Relaxed structures from a DFT study of Li on Zr's site in HfZrO4 (P21)

They can include metastable forms and reference structures, such as a clean host or a free molecule. Learned potentials proposed many of the starting structures, and made any amorphous part.

A periodic cell (Hf32LiO128Zr31, charge -2, atomic moments summing to 0.8 μB), relaxed in r2SCAN:
192
Lattice="10.1016 -10.1551 -0.0009 -10.1016 -10.1551 0.0009 -10.097 0 -10.5312" pbc="T T T"
Hf -13.978 -10.146 -10.356
Hf -8.923 -10.127 -10.359
Hf -3.858 -10.145 -10.351
Hf -13.968 -5.065 -10.351
Hf -8.917 -5.063 -10.352
Hf -8.916 -15.278 -10.3
Hf -13.952 -15.241 -10.346
Hf -19.033 -10.124 -10.309
O -2.888 -6.916 -9.856
O -7.92 -1.88 -9.869
O -7.807 -16.926 -9.821
O -2.849 -11.959 -9.842
O -12.935 -11.947 -9.831
O -7.882 -11.899 -9.831
O -12.942 -6.861 -9.817
O -7.897 -6.877 -9.839
O -0.246 -8.922 -9.356
O -10.402 -16.414 -9.255
O -5.234 -13.952 -9.339
O -10.261 -13.902 -9.316
O -15.342 -8.875 -9.325
O -10.292 -8.856 -9.324
O -5.257 -8.883 -9.337
O -10.292 -3.802 -9.327
O -5.233 -3.81 -9.334
O -5.209 -16.492 -9.071
O -15.319 -11.431 -9.13
O -10.279 -11.381 -9.134
O -5.221 -11.419 -9.112
O -0.187 -11.434 -9.126
O -10.276 -6.331 -9.114
O -5.237 -6.344 -9.12
O -7.93 -19.805 -8.609
O -12.977 -14.537 -8.604
O -2.883 -14.512 -8.6
O -7.908 -14.434 -8.616
O -2.899 -9.46 -8.598
O -12.987 -9.433 -8.609
O -7.945 -9.433 -8.6
O -7.944 -4.391 -8.594
Li -8.872 -17.995 -8.052
Zr -13.946 -12.7 -8.06
Zr -3.836 -12.661 -8.057
Zr -8.924 -12.645 -8.07
Zr -8.909 -7.59 -8.058
Zr -3.853 -7.618 -8.068
Zr -8.901 -2.511 -8.074
Zr -13.96 -7.604 -8.046
Zr -11.215 -15.273 -7.746
Zr -6.243 -15.181 -7.749
Zr -16.355 -10.163 -7.733
Zr -11.28 -10.122 -7.729
Zr -6.231 -10.14 -7.733
Zr -1.103 -10.062 -7.73
Zr -6.222 -5.063 -7.725
Zr -11.274 -5.049 -7.729
O -7.301 -17.026 -7.153
O -12.253 -11.952 -7.189
O -7.201 -11.97 -7.177
O -2.139 -11.969 -7.189
O -12.255 -6.889 -7.177
O -7.2 -6.906 -7.186
O -2.173 -6.915 -7.196
O -7.17 -1.888 -7.197
O -9.897 -13.912 -6.669
O -4.867 -13.947 -6.677
O -14.962 -8.867 -6.663
O -9.917 -8.858 -6.664
O -4.882 -8.877 -6.669
O -9.912 -3.791 -6.67
O -4.866 -3.805 -6.67
O 0.181 -8.874 -6.585
O -14.934 -11.427 -6.45
O -9.906 -11.386 -6.465
O -4.849 -11.412 -6.456
O 0.224 -11.411 -6.481
O -9.899 -6.326 -6.464
O -4.853 -6.338 -6.453
O -4.874 -16.494 -6.45
O 0.068 -6.229 -6.353
O -7.245 -14.497 -5.971
O -2.199 -14.475 -5.963
O -12.301 -9.392 -5.964
O -7.254 -9.403 -5.961
O -2.221 -9.4 -5.976
O -7.239 -4.346 -5.953
O -2.217 -4.283 -5.971
O 2.897 -9.443 -5.938
Hf -1.162 -12.663 -5.451
Hf -1.137 -7.606 -5.455
Hf -6.189 -17.798 -5.412
Hf -11.274 -12.684 -5.445
Hf -6.218 -12.681 -5.433
Hf -11.263 -7.596 -5.428
Hf -6.219 -7.603 -5.428
Hf -6.22 -2.532 -5.428
Hf -8.952 -15.204 -5.106
Hf -3.872 -15.228 -5.095
Hf -13.969 -10.152 -5.094
Hf -8.925 -10.14 -5.086
Hf -3.867 -10.141 -5.099
Hf 1.157 -10.097 -5.128
Hf -8.923 -5.059 -5.094
Hf -3.853 -5.069 -5.097
O -2.844 -17.022 -4.563
O -7.9 -11.951 -4.568
O -2.845 -11.946 -4.567
O 2.205 -11.95 -4.571
O -7.9 -6.866 -4.567
O -2.832 -6.855 -4.55
O 2.218 -6.861 -4.635
O -2.837 -1.78 -4.555
O -5.238 -13.955 -4.075
O -0.191 -13.939 -4.074
O -10.29 -8.865 -4.063
O -5.242 -8.872 -4.065
O 4.877 -8.877 -4.053
O -5.233 -3.796 -4.062
O -0.203 -3.786 -4.059
O -0.207 -8.855 -4.022
O -0.181 -16.482 -3.873
O -10.274 -11.404 -3.856
O -5.231 -11.417 -3.857
O -0.179 -11.394 -3.877
O 4.878 -11.411 -3.852
O -5.227 -6.335 -3.85
O -5.215 -16.499 -3.845
O -0.14 -6.326 -3.803
O 2.166 -9.418 -3.353
O -2.88 -19.59 -3.346
O -7.938 -14.511 -3.334
O -2.888 -14.519 -3.343
O 2.16 -14.514 -3.346
O -7.939 -9.447 -3.339
O -2.895 -9.443 -3.338
O -2.887 -4.36 -3.33
Zr -3.836 -17.754 -2.772
Zr -8.915 -12.668 -2.789
Zr -3.858 -12.676 -2.796
Zr 1.184 -12.668 -2.809
Zr -8.916 -7.592 -2.791
Zr -3.867 -7.595 -2.794
Zr 1.182 -7.601 -2.783
Zr -3.861 -2.52 -2.789
Zr -6.227 -15.211 -2.471
Zr -1.167 -15.209 -2.458
Zr -6.229 -10.132 -2.453
Zr -1.18 -10.129 -2.466
Zr 3.865 -10.136 -2.467
Zr -1.178 -5.058 -2.458
Zr -11.276 -10.129 -2.443
Zr -6.238 -5.059 -2.449
O -2.139 -17.038 -1.912
O -7.194 -11.986 -1.93
O -2.151 -11.974 -1.927
O 2.893 -11.965 -1.926
O -7.188 -6.913 -1.938
O -2.159 -6.897 -1.909
O 2.9 -6.898 -1.941
O -2.148 -1.831 -1.919
O -4.864 -13.954 -1.409
O 0.171 -13.937 -1.412
O -9.92 -8.86 -1.399
O -4.853 -8.884 -1.405
O 0.186 -8.861 -1.392
O 5.227 -8.872 -1.406
O -4.86 -3.795 -1.401
O 0.189 -3.795 -1.397
O -4.855 -16.488 -1.196
O 0.248 -16.486 -1.242
O -9.901 -11.406 -1.195
O -4.848 -11.414 -1.196
O 0.202 -11.397 -1.202
O 5.242 -11.41 -1.191
O -4.859 -6.332 -1.17
O 0.195 -6.331 -1.172
O -2.2 -14.476 -0.698
O 2.841 -14.455 -0.718
O -7.257 -9.396 -0.7
O -2.196 -9.403 -0.692
O 2.843 -9.39 -0.708
O 7.883 -9.416 -0.718
O 2.865 -4.353 -0.696
O -2.195 -4.331 -0.687
Hf -6.217 -12.698 -0.168
Hf -1.156 -12.687 -0.169
Hf 3.868 -12.688 -0.168
Hf -1.176 -7.598 -0.158
Hf 3.888 -7.603 -0.169
Hf -1.159 -2.519 -0.16
Hf -1.119 -17.743 -0.122
Hf -6.253 -7.604 -0.142

A periodic cell (Hf32LiO128Zr31, atomic moments summing to 0.9 μB), relaxed in r2SCAN:
192
Lattice="10.1016 -10.1551 -0.0009 -10.1016 -10.1551 0.0009 -10.097 0 -10.5312" pbc="T T T"
Hf -13.946 -15.26 -10.355
Hf -3.853 -10.159 -10.358
Hf -19.102 -10.134 -10.407
Hf -8.927 -10.121 -10.374
Hf -13.943 -5.075 -10.37
Hf -8.913 -5.06 -10.355
Hf -9.002 -15.163 -10.341
Hf -13.952 -10.171 -10.348
O -2.868 -11.978 -9.851
O -7.888 -1.803 -9.868
O -12.934 -11.947 -9.834
O -7.885 -11.876 -9.843
O -12.923 -6.885 -9.826
O -7.879 -6.85 -9.832
O -2.864 -6.905 -9.85
O -7.704 -16.873 -9.641
O -5.244 -13.971 -9.352
O -5.217 -3.83 -9.353
O -10.303 -13.882 -9.339
O -15.381 -8.918 -9.284
O -10.289 -8.853 -9.337
O -5.247 -8.895 -9.346
O -0.156 -8.887 -9.345
O -10.271 -3.791 -9.334
O -10.346 -16.409 -9.236
O -0.237 -11.438 -9.176
O -5.143 -16.496 -9.145
O -15.298 -11.468 -9.123
O -10.283 -11.372 -9.147
O -5.222 -11.433 -9.107
O -5.228 -6.357 -9.113
O -10.272 -6.327 -9.111
O -7.937 -14.371 -8.689
O -12.974 -14.544 -8.616
O -2.868 -14.509 -8.63
O -18.138 -10.151 -8.567
O -2.878 -9.454 -8.616
O -12.995 -9.431 -8.606
O -7.936 -9.417 -8.62
O -7.924 -4.338 -8.612
O -7.526 -16.99 -8.159
Zr -13.925 -12.743 -8.053
Zr -3.838 -12.678 -8.055
Zr -8.931 -12.626 -8.078
Zr -13.969 -7.618 -8.052
Zr -8.908 -7.592 -8.063
Zr -3.859 -7.626 -8.062
Zr -8.904 -2.464 -8.066
Li -9.336 -17.718 -7.969
Zr -6.269 -15.181 -7.869
Zr -11.233 -15.261 -7.743
Zr -16.25 -10.238 -7.677
Zr -11.273 -10.124 -7.734
Zr -6.236 -10.149 -7.743
Zr -1.118 -10.087 -7.741
Zr -6.236 -5.068 -7.733
Zr -11.27 -5.042 -7.733
O -12.258 -11.951 -7.192
O -7.216 -11.962 -7.187
O -2.143 -11.968 -7.195
O -12.323 -6.854 -7.153
O -7.218 -6.892 -7.17
O -2.168 -6.916 -7.203
O -7.124 -1.957 -7.174
O -4.859 -13.998 -6.71
O -9.913 -13.918 -6.694
O -9.923 -8.854 -6.677
O -4.885 -8.896 -6.675
O -9.906 -3.785 -6.679
O -4.866 -3.823 -6.672
O -14.919 -8.902 -6.615
O 0.158 -8.887 -6.605
O -5.128 -16.545 -6.483
O -9.908 -11.384 -6.467
O -4.862 -11.443 -6.453
O 0.221 -11.418 -6.49
O -4.85 -6.357 -6.451
O -9.923 -6.33 -6.456
O -14.941 -11.437 -6.443
O 0.081 -6.257 -6.39
O -7.272 -14.515 -6.063
O 2.851 -9.368 -6.068
O -2.217 -14.476 -5.974
O -12.279 -9.406 -5.963
O -7.264 -9.395 -5.967
O -2.233 -9.405 -5.982
O -2.226 -4.287 -5.985
O -7.238 -4.375 -5.939
Hf -11.264 -12.693 -5.451
Hf -6.234 -12.724 -5.467
Hf -1.172 -12.68 -5.459
Hf -1.148 -7.617 -5.459
Hf -11.271 -7.605 -5.426
Hf -6.22 -7.611 -5.429
Hf -6.225 -2.574 -5.405
Hf -6.175 -17.888 -5.308
Hf -3.906 -15.265 -5.137
Hf -8.94 -15.219 -5.14
Hf -13.924 -10.179 -5.08
Hf -3.879 -10.159 -5.108
Hf -8.919 -10.146 -5.09
Hf 1.143 -10.093 -5.144
Hf -8.928 -5.071 -5.094
Hf -3.859 -5.082 -5.101
O 2.229 -6.864 -4.707
O -2.88 -17.049 -4.588
O -7.887 -11.952 -4.576
O -2.846 -11.951 -4.576
O 2.216 -11.919 -4.578
O -2.829 -6.856 -4.556
O -2.823 -1.792 -4.555
O -7.889 -6.864 -4.526
O -5.243 -13.988 -4.111
O -0.195 -13.945 -4.075
O -10.28 -8.868 -4.07
O -5.245 -8.889 -4.064
O -5.226 -3.824 -4.056
O -0.192 -3.799 -4.081
O -0.197 -8.865 -4.04
O 4.895 -8.918 -4.026
O -0.19 -16.492 -3.862
O -10.266 -11.417 -3.861
O -0.175 -11.394 -3.896
O -5.211 -16.529 -3.83
O -5.237 -11.438 -3.849
O 4.893 -11.433 -3.845
O -5.239 -6.357 -3.846
O -0.124 -6.337 -3.826
O -7.917 -14.51 -3.378
O -2.903 -14.546 -3.382
O 2.164 -14.499 -3.352
O 2.223 -9.379 -3.429
O -2.868 -19.585 -3.346
O -7.932 -9.442 -3.322
O -2.897 -9.448 -3.348
O -2.876 -4.369 -3.341
Zr -3.826 -17.757 -2.752
Zr -8.907 -12.69 -2.812
Zr -3.853 -12.697 -2.83
Zr 1.185 -12.663 -2.827
Zr -8.915 -7.591 -2.787
Zr -3.845 -7.602 -2.822
Zr 1.195 -7.602 -2.803
Zr -3.859 -2.546 -2.786
Zr -6.232 -15.222 -2.482
Zr -1.188 -15.207 -2.476
Zr -6.232 -10.157 -2.46
Zr 3.873 -10.16 -2.454
Zr -11.285 -10.145 -2.467
Zr -1.18 -10.13 -2.484
Zr -1.162 -5.07 -2.477
Zr -6.244 -5.065 -2.446
O -2.133 -17.034 -1.913
O -7.209 -11.968 -1.908
O -2.156 -11.98 -1.949
O 2.882 -11.965 -1.927
O -2.14 -6.913 -1.929
O 2.898 -6.886 -1.948
O -2.16 -1.824 -1.921
O -7.23 -6.885 -1.808
O -4.869 -13.958 -1.431
O 0.172 -13.939 -1.41
O -9.938 -8.865 -1.42
O -4.859 -8.888 -1.382
O 0.194 -8.865 -1.423
O 5.236 -8.885 -1.406
O -4.871 -3.811 -1.402
O 0.194 -3.799 -1.416
O -4.857 -16.497 -1.189
O 0.252 -16.49 -1.212
O -9.907 -11.421 -1.217
O -4.838 -11.421 -1.198
O 0.199 -11.397 -1.222
O 5.231 -11.424 -1.185
O -4.817 -6.349 -1.214
O 0.208 -6.333 -1.18
O -2.208 -14.467 -0.72
O 2.825 -14.461 -0.722
O -2.189 -9.423 -0.698
O 2.833 -9.376 -0.736
O 7.901 -9.414 -0.709
O -2.18 -4.344 -0.708
O 2.85 -4.311 -0.716
O -7.279 -9.358 -0.649
Hf -6.159 -12.715 -0.188
Hf -1.175 -12.66 -0.196
Hf 3.856 -12.69 -0.167
Hf -6.13 -7.64 -0.183
Hf -1.162 -7.602 -0.175
Hf 3.887 -7.611 -0.167
Hf -1.177 -2.537 -0.167
Hf -1.12 -17.743 -0.12

A periodic cell (Hf32LiO128Zr31, charge +2, atomic moments summing to 0.9 μB), relaxed in r2SCAN with forces of up to 0.13 eV/Å left:
192
Lattice="10.1016 -10.1551 -0.0009 -10.1016 -10.1551 0.0009 -10.097 0 -10.5312" pbc="T T T"
Hf -19.191 -10.076 -10.505
Hf -9.031 -15.115 -10.372
Hf -3.86 -10.153 -10.357
Hf -8.931 -10.126 -10.367
Hf -13.957 -5.075 -10.369
Hf -8.918 -5.062 -10.352
Hf -13.935 -15.276 -10.35
Hf -13.939 -10.177 -10.328
O -2.865 -11.976 -9.841
O -12.932 -11.95 -9.828
O -7.898 -11.914 -9.838
O -12.969 -6.899 -9.823
O -2.867 -6.914 -9.845
O -7.886 -6.846 -9.824
O -7.816 -1.586 -9.751
O -7.846 -17.072 -9.522
O -10.335 -16.404 -9.256
O -5.241 -13.951 -9.326
O -10.308 -13.873 -9.328
O -15.411 -8.932 -9.259
O -10.3 -8.856 -9.333
O -5.249 -8.89 -9.335
O -0.138 -8.875 -9.339
O -10.272 -3.787 -9.313
O -5.197 -3.844 -9.346
O -5.251 -16.499 -9.161
O -0.202 -11.433 -9.189
O -15.284 -11.493 -9.126
O -10.281 -11.374 -9.144
O -5.227 -11.424 -9.115
O -5.229 -6.36 -9.109
O -10.29 -6.327 -9.115
O -17.977 -10.563 -8.845
O -7.953 -14.46 -8.664
O -12.963 -14.563 -8.61
O -2.893 -14.527 -8.618
O -2.882 -9.459 -8.609
O -13.016 -9.434 -8.588
O -7.942 -9.428 -8.617
O -7.912 -4.3 -8.626
O -7.54 -17.079 -8.194
Zr -3.834 -12.661 -8.058
Zr -8.926 -12.635 -8.068
Zr -13.994 -7.612 -8.059
Zr -8.916 -7.595 -8.061
Zr -3.865 -7.627 -8.051
Zr -13.902 -12.773 -8.044
Zr -8.941 -2.508 -7.998
Li -9.49 -17.75 -7.946
Zr -6.227 -15.104 -7.818
Zr -11.223 -15.26 -7.732
Zr -11.271 -10.129 -7.731
Zr -6.237 -10.149 -7.738
Zr -1.142 -10.109 -7.741
Zr -11.293 -5.056 -7.725
Zr -6.236 -5.071 -7.726
Zr -16.171 -10.288 -7.624
O -12.244 -11.969 -7.19
O -7.199 -11.991 -7.188
O -2.123 -11.987 -7.198
O -7.224 -6.893 -7.166
O -2.146 -6.928 -7.209
O -12.35 -6.861 -7.149
O -7.117 -1.985 -7.147
O -4.842 -13.982 -6.685
O -9.907 -13.929 -6.679
O -9.925 -8.859 -6.673
O -4.886 -8.893 -6.664
O -9.915 -3.8 -6.659
O -4.862 -3.832 -6.657
O -14.899 -8.905 -6.585
O 0.146 -8.912 -6.615
O -5.183 -16.552 -6.504
O -9.894 -11.395 -6.473
O -4.854 -11.435 -6.455
O 0.228 -11.43 -6.485
O -4.848 -6.36 -6.453
O -9.934 -6.336 -6.457
O -9.978 -16.439 -6.418
O -14.917 -11.451 -6.44
O 2.824 -9.37 -6.163
O -7.265 -14.508 -6.041
O -2.216 -14.488 -5.958
O -7.264 -9.405 -5.962
O -2.233 -9.418 -5.974
O -2.212 -4.308 -5.979
O -12.268 -9.427 -5.95
O -7.243 -4.391 -5.93
Hf -1.147 -7.623 -5.46
Hf -11.26 -12.696 -5.444
Hf -6.224 -12.709 -5.443
Hf -1.18 -12.685 -5.441
Hf -11.279 -7.613 -5.427
Hf -6.22 -7.615 -5.428
Hf -6.229 -2.595 -5.385
Hf -6.19 -17.905 -5.293
Hf -3.9 -15.271 -5.115
Hf -8.943 -15.222 -5.133
Hf -13.912 -10.18 -5.061
Hf -3.887 -10.152 -5.102
Hf -8.927 -10.143 -5.092
Hf 1.141 -10.096 -5.139
Hf -8.934 -5.082 -5.083
Hf -3.859 -5.089 -5.094
O 2.221 -6.872 -4.705
O -2.896 -17.06 -4.585
O -2.858 -11.957 -4.578
O -7.879 -11.949 -4.55
O 2.216 -11.916 -4.569
O -2.839 -6.879 -4.563
O -7.895 -6.872 -4.517
O -2.821 -1.799 -4.545
O -5.247 -13.993 -4.092
O -0.198 -13.945 -4.058
O -10.288 -8.869 -4.07
O -0.19 -3.799 -4.067
O -5.258 -8.895 -4.05
O -0.195 -8.867 -4.039
O 4.888 -8.928 -4.016
O -5.229 -3.837 -4.039
O -0.203 -16.492 -3.864
O -10.269 -11.422 -3.869
O -0.18 -11.39 -3.901
O -5.228 -16.536 -3.834
O -5.249 -11.445 -3.845
O 4.889 -11.444 -3.849
O -5.246 -6.366 -3.848
O -0.139 -6.339 -3.842
O 2.24 -9.367 -3.457
O -2.911 -14.555 -3.377
O -7.924 -14.521 -3.364
O -2.884 -19.586 -3.336
O 2.159 -14.508 -3.337
O -2.908 -9.458 -3.337
O -7.947 -9.447 -3.316
O -2.88 -4.386 -3.334
Zr -8.909 -12.697 -2.814
Zr -3.841 -12.691 -2.838
Zr 1.186 -12.657 -2.832
Zr -8.919 -7.584 -2.804
Zr -3.836 -7.602 -2.833
Zr 1.187 -7.597 -2.805
Zr -3.863 -2.556 -2.781
Zr -3.844 -17.753 -2.747
Zr -6.241 -15.227 -2.474
Zr -1.189 -15.205 -2.47
Zr -11.31 -10.158 -2.492
Zr -6.255 -10.171 -2.465
Zr -1.179 -10.127 -2.479
Zr -1.162 -5.072 -2.469
Zr 3.873 -10.165 -2.449
Zr -6.242 -5.072 -2.441
O -2.146 -11.988 -1.951
O -2.144 -17.03 -1.909
O 2.888 -11.982 -1.922
O -2.138 -6.919 -1.925
O 2.89 -6.883 -1.937
O -2.161 -1.839 -1.92
O -7.229 -11.967 -1.837
O -7.241 -6.887 -1.781
O -4.856 -13.953 -1.416
O 0.18 -13.93 -1.396
O -4.878 -8.894 -1.365
O 0.191 -8.86 -1.415
O 5.236 -8.884 -1.396
O -9.972 -8.848 -1.444
O -4.875 -3.818 -1.384
O 0.191 -3.795 -1.397
O -4.863 -16.493 -1.188
O 0.254 -16.484 -1.215
O -9.918 -11.422 -1.233
O -4.816 -11.418 -1.209
O 0.202 -11.392 -1.227
O 5.239 -11.425 -1.19
O -4.808 -6.359 -1.227
O 0.204 -6.33 -1.184
O -2.197 -14.473 -0.712
O 2.839 -14.496 -0.685
O -2.195 -9.424 -0.69
O 2.833 -9.39 -0.734
O 7.911 -9.427 -0.701
O -7.315 -9.344 -0.667
O -2.187 -4.354 -0.691
O 2.846 -4.276 -0.7
Hf -6.075 -12.735 -0.207
Hf 3.861 -12.683 -0.165
Hf -1.174 -12.646 -0.193
Hf -6.102 -7.677 -0.23
Hf -1.171 -7.598 -0.171
Hf 3.881 -7.613 -0.159
Hf -1.186 -2.544 -0.163
Hf -1.144 -17.735 -0.134

A periodic cell (Hf32LiO128Zr31, charge -3), relaxed in r2SCAN with forces of up to 0.20 eV/Å left:
192
Lattice="10.1016 -10.1551 -0.0009 -10.1016 -10.1551 0.0009 -10.097 0 -10.5312" pbc="T T T"
Hf -13.981 -10.143 -10.35
Hf -8.919 -10.128 -10.357
Hf -13.971 -5.066 -10.352
Hf -8.91 -15.274 -10.311
Hf -13.95 -15.242 -10.345
Hf -3.854 -10.152 -10.346
Hf -19.036 -10.118 -10.305
Hf -8.912 -5.062 -10.35
O -7.793 -16.891 -9.867
O -2.886 -6.917 -9.852
O -7.928 -1.899 -9.878
O -2.849 -11.961 -9.841
O -12.94 -11.95 -9.831
O -7.878 -11.899 -9.833
O -12.922 -6.863 -9.814
O -7.891 -6.875 -9.828
O -5.212 -13.945 -9.372
O -0.262 -8.932 -9.36
O -10.391 -16.418 -9.255
O -10.271 -13.897 -9.319
O -15.344 -8.873 -9.32
O -10.291 -8.856 -9.317
O -5.253 -8.886 -9.332
O -10.288 -3.803 -9.329
O -5.231 -3.811 -9.333
O -5.169 -16.487 -9.107
O -15.325 -11.43 -9.13
O -10.276 -11.38 -9.129
O -5.222 -11.42 -9.106
O -0.188 -11.438 -9.125
O -10.264 -6.33 -9.115
O -5.233 -6.345 -9.119
O -7.942 -19.84 -8.603
O -12.978 -14.539 -8.602
O -2.871 -14.518 -8.602
O -7.918 -14.434 -8.618
O -2.9 -9.46 -8.596
O -12.986 -9.442 -8.606
O -7.94 -9.428 -8.601
O -7.942 -4.395 -8.59
Zr -13.948 -12.695 -8.06
Zr -8.921 -12.653 -8.067
Zr -3.859 -12.692 -8.053
Zr -8.906 -7.59 -8.056
Zr -3.848 -7.622 -8.065
Zr -8.897 -2.506 -8.078
Zr -13.963 -7.598 -8.039
Li -8.839 -17.869 -7.881
Zr -11.21 -15.275 -7.749
Zr -6.31 -15.312 -7.721
Zr -16.356 -10.15 -7.727
Zr -11.279 -10.122 -7.723
Zr -6.228 -10.139 -7.731
Zr -1.103 -10.065 -7.731
Zr -11.269 -5.054 -7.734
Zr -6.22 -5.065 -7.727
O -12.253 -11.955 -7.192
O -2.148 -11.981 -7.191
O -7.213 -11.947 -7.173
O -12.227 -6.905 -7.188
O -7.194 -6.908 -7.187
O -2.169 -6.916 -7.192
O -7.163 -1.896 -7.2
O -7.156 -17.031 -7.127
O -4.884 -13.967 -6.676
O -9.907 -13.919 -6.673
O -14.95 -8.877 -6.653
O -9.91 -8.863 -6.662
O -4.88 -8.879 -6.664
O -9.906 -3.793 -6.675
O -4.864 -3.807 -6.674
O 0.182 -8.88 -6.576
O -14.933 -11.43 -6.45
O -9.91 -11.39 -6.457
O -4.851 -11.417 -6.455
O 0.221 -11.414 -6.481
O -9.889 -6.328 -6.463
O -4.848 -6.338 -6.456
O -4.785 -16.503 -6.444
O 0.091 -6.251 -6.364
O -2.193 -14.48 -5.967
O -12.298 -9.392 -5.961
O -7.254 -9.397 -5.957
O -2.224 -9.401 -5.972
O -7.234 -4.352 -5.955
O -2.218 -4.287 -5.969
O -7.264 -14.462 -5.945
O 2.89 -9.45 -5.931
Hf -6.246 -17.759 -5.469
Hf -1.167 -12.668 -5.459
Hf -11.276 -12.688 -5.443
Hf -6.226 -12.693 -5.446
Hf -11.262 -7.598 -5.428
Hf -6.216 -7.601 -5.43
Hf -1.134 -7.608 -5.447
Hf -6.218 -2.533 -5.433
Hf -8.939 -15.231 -5.095
Hf -3.876 -15.216 -5.099
Hf -13.986 -10.133 -5.095
Hf -8.922 -10.143 -5.084
Hf -3.87 -10.145 -5.096
Hf 1.154 -10.103 -5.115
Hf -8.924 -5.056 -5.098
Hf -3.854 -5.07 -5.098
O -2.823 -17.01 -4.553
O 2.201 -11.962 -4.58
O -7.896 -11.939 -4.56
O -2.844 -11.946 -4.567
O -7.897 -6.865 -4.576
O -2.836 -6.857 -4.551
O -2.839 -1.78 -4.559
O 2.203 -6.864 -4.532
O -5.239 -13.943 -4.067
O -0.19 -13.94 -4.082
O -10.285 -8.865 -4.062
O -5.242 -8.867 -4.063
O -5.231 -3.795 -4.071
O -0.195 -3.79 -4.062
O -0.211 -8.859 -4.01
O 4.871 -8.872 -4.046
O -5.213 -16.48 -3.853
O -0.174 -16.48 -3.876
O -10.274 -11.405 -3.852
O -0.182 -11.398 -3.873
O 4.875 -11.409 -3.857
O -5.224 -6.335 -3.859
O -5.227 -11.409 -3.85
O -0.16 -6.33 -3.796
O 2.159 -14.516 -3.351
O -2.878 -19.584 -3.35
O -7.936 -14.504 -3.317
O -2.885 -14.505 -3.341
O -7.937 -9.447 -3.335
O -2.894 -9.444 -3.336
O 2.155 -9.435 -3.337
O -2.882 -4.359 -3.334
Zr -3.848 -17.749 -2.79
Zr -8.913 -12.665 -2.79
Zr -3.862 -12.671 -2.796
Zr 1.188 -12.668 -2.808
Zr -8.908 -7.588 -2.793
Zr -3.865 -7.595 -2.794
Zr 1.194 -7.594 -2.777
Zr -3.859 -2.517 -2.797
Zr -6.226 -15.215 -2.47
Zr -1.174 -15.211 -2.468
Zr -1.178 -10.128 -2.459
Zr 3.872 -10.123 -2.469
Zr -6.235 -5.058 -2.46
Zr -1.176 -5.055 -2.454
Zr -11.278 -10.125 -2.445
Zr -6.228 -10.131 -2.45
O -7.172 -6.919 -1.965
O -2.144 -17.038 -1.911
O -7.193 -11.981 -1.926
O -2.156 -11.969 -1.925
O 2.893 -11.958 -1.937
O -2.157 -6.9 -1.908
O 2.906 -6.894 -1.91
O -2.147 -1.831 -1.922
O -4.864 -13.951 -1.409
O 0.157 -13.933 -1.425
O -9.92 -8.855 -1.403
O -4.847 -8.886 -1.404
O 0.186 -8.87 -1.38
O 5.234 -8.865 -1.399
O -4.859 -3.796 -1.421
O 0.195 -3.792 -1.396
O 0.245 -16.483 -1.253
O -4.848 -16.486 -1.196
O -9.904 -11.402 -1.194
O -4.849 -11.413 -1.191
O 0.204 -11.401 -1.199
O 5.246 -11.409 -1.195
O -4.853 -6.328 -1.186
O 0.199 -6.33 -1.17
O -2.202 -14.476 -0.698
O 2.835 -14.437 -0.74
O -7.256 -9.391 -0.697
O -2.197 -9.404 -0.688
O 2.847 -9.387 -0.702
O 7.883 -9.424 -0.721
O 2.87 -4.355 -0.688
O -2.189 -4.329 -0.689
Hf -6.217 -12.7 -0.167
Hf -1.158 -12.685 -0.17
Hf 3.876 -12.691 -0.17
Hf -1.171 -7.6 -0.156
Hf 3.894 -7.602 -0.164
Hf -1.161 -2.519 -0.158
Hf -1.116 -17.741 -0.123
Hf -6.246 -7.594 -0.142

A periodic cell (Hf16LiO64Zr15, charge +2, net moment 1 μB), relaxed in HSE06:
96
Lattice="-0.0046 0 10.5321 10.0993 0 5.2652 -0.0023 10.1551 5.266" pbc="T T T"
Li 0.559 2.573 2.599
O 0.133 1.263 3.922
O 0.205 6.408 3.861
O 5.311 1.26 3.952
O 0.11 3.903 4.132
O 2.828 0.812 4.369
O 7.974 0.697 4.579
Hf 3.92 2.411 5.271
Hf 1.149 0.083 5.401
Hf 1.161 5.115 5.425
O 7.16 3.199 5.947
O 2.22 3.314 5.894
O 2.283 8.586 6.067
O 4.896 1.215 6.543
O 9.955 1.298 6.468
O 4.897 6.282 6.452
O 4.859 3.758 6.739
O 2.246 9.747 6.929
O 2.259 0.833 7.1
O 7.258 0.72 7.21
O 7.227 5.736 7.164
O 2.216 5.894 7.162
Zr 1.185 2.589 7.718
Zr 6.277 2.532 7.769
Zr 6.288 7.52 7.753
Zr 1.155 7.666 7.788
Zr 8.985 0.059 8.067
Zr 3.846 5.095 8.093
Zr 8.981 5.071 8.077
Zr 4.033 10.027 8.189
O 7.952 3.258 8.593
O 7.928 8.344 8.595
O 2.842 3.302 8.722
O 2.946 8.2 8.674
O 0.138 1.339 9.064
O 5.22 6.317 9.136
O 0.185 6.375 9.144
O 5.198 1.248 9.166
O 0.212 3.829 9.332
O 5.285 3.78 9.322
O 0.232 8.9 9.304
O 5.26 8.867 9.372
O 7.864 0.744 9.835
O 2.767 0.826 9.823
O 7.895 5.848 9.805
O 2.847 5.756 9.872
Hf 3.984 2.482 10.301
Hf 8.941 2.548 10.359
Hf 3.848 7.572 10.415
Hf 8.929 7.623 10.355
Hf 0.996 0.102 10.558
Hf 6.261 5.064 10.696
Hf 1.057 5.18 10.708
Hf 6.308 10.144 10.746
O 7.24 8.328 11.244
O 7.228 3.269 11.268
O 2.227 8.447 11.28
O 2.24 3.205 11.588
O 4.775 1.226 11.819
O 9.916 1.319 11.769
O 4.889 6.334 11.771
O 9.929 6.388 11.761
O 4.835 3.805 11.931
O 9.905 8.897 11.882
O 9.941 3.842 11.987
O 4.884 8.867 11.999
O 2.178 5.884 12.407
O 7.17 0.755 12.482
O 7.236 5.805 12.451
O 2.52 3.235 12.871
Zr 6.198 2.558 13.016
Zr 6.295 7.641 13.004
Zr 1.168 7.683 12.975
Zr 8.872 0.03 13.294
Zr 8.903 5.098 13.341
Zr 3.884 5.205 13.254
Zr 3.835 10.112 13.35
O 7.831 3.338 13.939
O 7.963 8.363 13.874
O 2.852 8.363 13.97
O 5.263 6.345 14.386
O 0.169 8.93 14.535
O 4.901 3.773 14.568
O 5.259 8.877 14.616
O 2.846 5.846 15.032
O 7.902 5.838 15.106
Hf 4.005 7.559 15.612
Hf 8.905 7.666 15.623
Hf 8.937 2.582 15.67
Hf 6.235 5.005 15.969
Hf 6.242 10.138 16.006
O 7.254 8.37 16.529
O 9.911 6.452 17.027
O 9.818 3.924 17.091
O 4.902 8.798 17.241
O 9.92 8.96 17.17
